[r²SCAN+rVV10] (101) surface of α-cristobalite SiO2 with a single-silanol density of 4.9 nm⁻², surface O atom (bonded to Si, and to Hf of the adsorbate; 0.3 Å below the adsorbate-free surface's top heavy atom) beside the adsorbed product of the step O-HfI3* + NH3 → O-HfI2(NH2)* + HI (earlier: HfI4 binds at O-H and loses I as HI), θ = 0.61 nm⁻² (remark: the product may have lower forms): bond length O-Si = 1.62 Å, bond length O-Hf (to the adsorbate) = 1.92 Å